First-principles data

| Compound | Symmetry | Case | Theory | Remark | Result |
|---|---|---|---|---|---|
| BAs | F-43m | in shear on (110) along [1-10], other stresses relaxed | r²SCAN | - | shear-induced dilatation at 1.4% shear strain 0.0 %; shear-induced dilatation at 3.5% shear strain 0.0 %; shear-induced dilatation at 7% shear strain 0.0 %; shear-induced dilatation at 10.5% shear strain 0.0 %; shear-induced dilatation at 14% shear strain 0.0 %; shear-induced dilatation at 17.5% shear strain -0.2 % |
| Al₃Lu | #221 | vacancy–O defect pair (Vac(Al)–Oᵢ), in a hole beside the vacant site | r²SCAN + defect scattering theory | not checked against measurements; another form may be the real one | Δρ0/c in the dilute limit 18.6 μΩ cm per at.% |
| gas-phase DEA channel Mg(OAc)₂ + e⁻ → Mg(OAc)⁻ + OAc | - | - | CCSD(T)//ωB97X-D3(BJ) | not checked against measurements | thermodynamic threshold energy at 0 K 4.73 eV |
| P | Cmce | cleavage on the (010) plane, black-phosphorus-type structure, axes a < c < b, cut between atomic planes 3.22 Å apart | rev-vdW-DF2 on rescaled r²SCAN+rVV10 geometries | not checked against measurements | relaxed W_sep (1×1 cell, total for the two surfaces) 0.497 J/m^2; ideal work of separation W_sep to create two unrelaxed surfaces 0.482 J/m^2; ideal cleavage strength (rigid separation, estimated at the r2SCAN+rVV10 peak-stress opening) 2.38 GPa |
| amorphous In-Ga-Zn oxide (In:Ga:Zn = 3:1:1) | - | O atom (bonded to 1 In and 2 Ga; 3.37 Å from the defect) at an O vacancy holding two H (charge 0; as two H on metals; the missing O was bonded to 1 In and 2 Ga; nearest metals Ga at 2.0 Å, Ga at 2.2 Å, In at 2.7 Å, In at 3.4 Å and In at 3.6 Å) | LAK on r²SCAN geometries | such values missed their lab check; a learned potential made the glass | nuclear quadrupole coupling constant C_Q of ¹⁷O 4.50 MHz |
| amorphous Si₃N₄ bearing fluorine and NH in a rearranged geometry | - | one impact of a neutral 35 eV Ar atom, perpendicular incidence, target point 0.1 Å from the highest Si, line 0.69 Å from F lying 0.6 Å above the top and 0.10 Å from Si lying 0.8 Å below the top, substrate at 0 K | r²SCAN molecular dynamics | the total energy wasn't well conserved; one trajectory, not a mean; a learned potential made the glass | final KE of the retained atoms (t = 548 fs) 6.65 eV; ΔE_pot(t_end = 548 fs) 7.02 eV; cumulative energy removed by heat-bath damping at the end of the run (t = 548 fs) 18.57 eV |
| Y substituted at the Ta position in non-crystalline Ir₄₅Ta₅₅ | - | mean of the per-site values | RPBE on r²SCAN geometries | not checked against measurements; a learned potential made the glass; only 2 sites gave a value | E_sub (vs. bulk Y and bulk Ta) 1.77 eV |
| zinc-blende gallium(III) phosphide | - | Hf dopant on a Ga site, charge -1, spin 1, about C3v symmetry, nucleus: Ga with 4 P at 2.34 to 2.37 Å, 3.91 Å from the atom with the most spin, mean of 3 alike | HSE06 | the isotropic part lacks core polarization | isotropic hf interaction constant a of ⁶⁹Ga 131 MHz; ⁶⁹Ga anisotropic hyperfine parameter b (A∥ = a + 2b) 1.56 MHz |
| rearranged amorphous SiO₂ with free OH, then modified by adding 0.7 HCl per nm² | - | recoil ejection of Cl from the surface, Cl coordinated to 1 Si of the surface, topmost atom 0.33 Å higher, Cl kicked straight out along the normal, lateral cell area 1.45 nm², 0 K | r²SCAN | not checked against measurements; a learned potential made the glass | vertical dissociation energy for removing a neutral chlorine atom at fixed geometry 5.04 eV |
| monoclinic HfO2(001) between Ti3AlC(001) electrodes | - | O atom (bonded to 2 Hf at 2.02 to 2.05 Å and 1 Y at 2.27 Å; bonded to the added Y; 4.8 Å into the monoclinic HfO2(001) from the electrode's outer plane) at Y on Hf's site (2.9 Å into the monoclinic HfO2(001) from the electrode's outer plane) in a stack | r²SCAN ΔSCF | atoms' shifts narrowly missed their lab check; one small model of the interface; the stack's own moments are left out; the oxide's binding energies are probably too high | O 1s BE (vs. EF, calibrated to one measured line) 531.20 eV |
| gaseous HfF3(NCMe) | - | name: (acetonitrile)trifluorohafnium | ωB97M-V//ωB97X-D3(BJ) | not checked against measurements; a species has a lower, rearranged form | electron affinity (adiabatic) 2.11 eV |
| amorphous In-Ga oxide (In:Ga = 1:5) | - | O atom (bonded to 3 Ga; 3.26 Å from the defect) at an O vacancy (charge +2; the missing O was bonded to 3 Ga; nearest metals Ga at 1.8 Å, Ga at 2.3 Å, Ga at 2.4 Å, Ga at 2.5 Å and In at 3.5 Å) | HSE06 on r²SCAN geometries | such values missed their lab check; a learned potential made the glass | nuclear quadrupole coupling constant C_Q of ¹⁷O 5.20 MHz |